First-principles data

Ba6Sc3AlO12 (space group Amm2) / PBEsol / E_f: -3.07 eV per atom
In3Zn6Y2LaMg3 (space group #5) / MACE-MPA-0 (machine-learned potential) / E_f: -0.31 eV per atom